Computed values

DFT (r2SCAN) gives ScZrPd$_{6}$ [I4mm] a resistivity at 300 K of a square wire 8 nm wide in r2SCAN, with any correction for spin-orbit coupling of 19.7 μΩ cm, a Drude lifetime of the electrons at 300 K of 25.5 fs, a phonon-limited resistivity at 77 K by Ziman's formula in r2SCAN, with any correction for spin-orbit coupling of 2.54 μΩ cm, a plasma energy in r2SCAN of 3.45 eV, a rise of the phonon-limited resistivity with temperature at 300 K in r2SCAN, with any correction for spin-orbit coupling of 0.360 % per K and a ratio of the highest to the lowest resistivity by direction in r2SCAN, with any correction for spin-orbit coupling of 2.79.